At the r²SCAN+rVV10 level, the 119Sn Mössbauer parameters of Sn₂SCl₂ (space group P2₁/m, monoclinic) shows an average isomer shift relative to CaSnO₃ or SnO₂ of 3.45 mm/s.
According to r²SCAN, NiPSe (space group P21/c) has a formation energy per atom of -0.33 eV per atom.